Calculated properties

formula  space group  experimental value  method  result
Fe8Zn  I4/mmm  -  r2SCAN meta-GGA  ρ_calc 7.92 g/cm3; energy relative to competing phases 14 meV atom⁻¹; cohesive energy (E_coh) 4.30 eV atom⁻¹; D(EF) 0.60 per eV per atom
monoclinic Ac3 Cu2 Ge4  C2/m  -  r2SCAN meta-GGA  ρ_calc 8.31 g/cm3; energy relative to competing phases -23 meV atom⁻¹; cohesive energy (E_coh) 4.51 eV atom⁻¹; D(EF) 0.42 per eV per atom
tetragonal As1 Be1 Li1  P4/nmm  density 3.41 g/cm³ (ZrSiS type, single crystal)  r2SCAN meta-GGA  ρ_calc 3.48 g/cm3; energy relative to competing phases -115 meV atom⁻¹; cohesive energy (E_coh) 3.33 eV atom⁻¹
hexagonal Al1 Ir1 U1  P-62m  -  r2SCAN meta-GGA  ρ_calc 13.34 g/cm3; energy relative to competing phases -77 meV atom⁻¹; cohesive energy (E_coh) 6.20 eV atom⁻¹; D(EF) 0.60 per eV per atom
Mn2FeTaO6  R3  -  r2SCAN meta-GGA  ρ_calc 6.61 g/cm3; energy relative to competing phases 4 meV atom⁻¹; cohesive energy (E_coh) 5.93 eV atom⁻¹
PbGeSe2  Pm  -  r²SCAN+rVV10  ρ_calc 6.73 g/cm3; energy relative to competing phases 56 meV atom⁻¹; cohesive energy (E_coh) 3.54 eV atom⁻¹
trigonal Ca1 Sc2 Te3  P-3m1  -  r²SCAN+rVV10  ρ_calc 5.21 g/cm3; energy relative to competing phases 57 meV atom⁻¹; cohesive energy (E_coh) 4.50 eV atom⁻¹; D(EF) 0.44 per eV per atom
orthorhombic Fe1 O5 Sb1 Sr1  Pbam  -  r2SCAN meta-GGA  ρ_calc 5.43 g/cm3; energy relative to competing phases 77 meV atom⁻¹; cohesive energy (E_coh) 4.96 eV atom⁻¹
hexagonal H1 Se1 Zr1  P-6m2  -  r²SCAN+rVV10  ρ_calc 6.69 g/cm3; energy relative to competing phases 138 meV atom⁻¹; cohesive energy (E_coh) 4.71 eV atom⁻¹; D(EF) 0.56 per eV per atom
monoclinic Fe1 Li4 O6 Sb1  C2  -  r²SCAN+U  ρ_calc 4.48 g/cm3; energy relative to competing phases -9 meV atom⁻¹
orthorhombic Al1 C4 Zr6  Cmcm  -  r2SCAN meta-GGA  ρ_calc 6.10 g/cm3; energy relative to competing phases 25 meV atom⁻¹; cohesive energy (E_coh) 7.05 eV atom⁻¹
orthorhombic Co13 Ga3  Amm2  -  r2SCAN meta-GGA  ρ_calc 8.92 g/cm3; energy relative to competing phases 49 meV atom⁻¹; cohesive energy (E_coh) 4.39 eV atom⁻¹; D(EF) 0.46 per eV per atom